DFT results

compound, symmetry, system, functional, result, measured
c-BP, -, +2% uniaxial strain along [110], r2SCAN meta-GGA, mass density 2.936 g cm⁻³; average nearest-neighbor distance ⟨dNN⟩ 1.963 Å; shortest P nearest-neighbour distance 1.963 Å; largest P–ligand distance in the first coordination shell 1.982 Å; average Poisson strain -0.213 %, "unstrained BP (cubic, F-43m): density = 2.97 g/cm³"
Cs2SrH4, I4/mmm, -, r2SCAN meta-GGA, mass density 3.232 g cm⁻³; average nearest-neighbor distance ⟨dNN⟩ 2.623 Å; unit-cell edge length a 4.822 Å; unit-cell edge length c 15.80 Å; ⟨d⟩ from the Sr site to its 6 NNs 2.433 Å, -
TaNbMo8, "P-1, #2", -, r2SCAN meta-GGA, mass density 10.78 g cm⁻³; average nearest-neighbor distance ⟨dNN⟩ 2.736 Å; unit-cell edge length a 5.267 Å; b 5.270 Å; unit-cell edge length c 6.362 Å; mean interatomic distance between tantalum and its 8 nearest neighbouring atoms 2.772 Å, -
RbCdIrIBr3Cl2, "P1, #1", -, HSE06 hybrid DFT, mass density 4.420 g cm⁻³; average nearest-neighbor distance ⟨dNN⟩ 2.569 Å; unit-cell edge length a 6.709 Å; b 6.924 Å; unit-cell edge length c 7.735 Å; mean interatomic distance between bromine and its 2 nearest neighbouring atoms 2.642 Å, -
MgGa2SiO6, R3, -, r2SCAN meta-GGA, mass density 5.214 g cm⁻³; average nearest-neighbor distance ⟨dNN⟩ 1.842 Å; unit-cell edge length a 4.890 Å; unit-cell edge length c 13.28 Å; ⟨d⟩ from the Si site to its 6 NNs 1.804 Å, -
cubic CaF2, -, -2% uniaxial strain along [110], r2SCAN meta-GGA, mass density 3.247 g cm⁻³; average nearest-neighbor distance ⟨dNN⟩ 2.334 Å; shortest Ca nearest-neighbour distance 2.334 Å; largest Ca–ligand distance in the first coordination shell 2.366 Å; average Poisson strain 0.640 %, "unstrained CaF2 (fluorite, Fm-3m): density = 3.2 g/cm³ (colorless)"
TaPtAl, "F-43m, #216", -1.2% uniaxial strain along [110], r2SCAN meta-GGA, mass density 12.24 g cm⁻³; average nearest-neighbor distance ⟨dNN⟩ 2.602 Å; shortest Ta nearest-neighbour distance 2.603 Å; largest Ta–ligand distance in the first coordination shell 2.616 Å; average Poisson strain 0.359 %, -
Hf4In2CO, "P-3m1, #164", -, r2SCAN meta-GGA, mass density 11.76 g cm⁻³; average nearest-neighbor distance ⟨dNN⟩ 2.471 Å; unit-cell edge length a 3.262 Å; unit-cell edge length c 14.89 Å; ⟨d⟩ from the Hf site to its 3 NNs 2.273 Å, -
Ga2Si, "C2/m, #12", -, DFT (PBEsol), mass density 5.524 g cm⁻³; unit-cell edge length a 5.057 Å; b 2.722 Å; ⟨d⟩ from the Si site to its 12 NNs 2.832 Å, -
Hf3TiC4, "P4/mmm, #123", -, r2SCAN meta-GGA, mass density 10.95 g cm⁻³; average nearest-neighbor distance ⟨dNN⟩ 2.237 Å; unit-cell edge length a 3.239 Å; unit-cell edge length c 9.124 Å; ⟨d⟩ from the Ti site to its 6 NNs 2.265 Å, -
HfTa2Mo, "P4/mmm, #123", -, DFT (PBEsol), mass density 14.77 g cm⁻³; average nearest-neighbor distance ⟨dNN⟩ 2.804 Å; unit-cell edge length a 3.223 Å; unit-cell edge length c 6.887 Å; ⟨d⟩ from the Hf site to its 14 NNs 3.112 Å, -
NiAg2In, "I4/mmm, #139", -, r2SCAN meta-GGA, mass density 9.890 g cm⁻³; average nearest-neighbor distance ⟨dNN⟩ 2.771 Å; unit-cell edge length a 3.918 Å; unit-cell edge length c 8.512 Å; ⟨d⟩ from the Ni site to its 12 NNs 2.852 Å, -
AlB3N4, "P-43m, #215", -1% uniaxial strain along [110], r2SCAN meta-GGA, mass density 3.452 g cm⁻³; average nearest-neighbor distance ⟨dNN⟩ 1.630 Å; shortest Al nearest-neighbour distance 1.769 Å; largest Al–ligand distance in the first coordination shell 1.773 Å; average Poisson strain 0.176 %, -
LiGaSSe, "Cm, #8", -, rVV10, mass density 3.752 g cm⁻³; average nearest-neighbor distance ⟨dNN⟩ 2.410 Å; unit-cell edge length a 14.40 Å; b 3.703 Å; unit-cell edge length c 7.014 Å; conventional-cell β 117.3 deg, -
YHfZr, "P3m1, #156", -, DFT (PBEsol), mass density 8.191 g cm⁻³; average nearest-neighbor distance ⟨dNN⟩ 3.126 Å; unit-cell edge length a 3.235 Å; unit-cell edge length c 8.023 Å; ⟨d⟩ from the Hf site to its 12 NNs 3.220 Å, -
Au3Cu2In, "P-6m2, #187", -, DFT (PBEsol), mass density 14.34 g cm⁻³; average nearest-neighbor distance ⟨dNN⟩ 2.704 Å; unit-cell edge length a 2.913 Å; unit-cell edge length c 13.12 Å; ⟨d⟩ from the Cu site to its 12 NNs 2.799 Å, -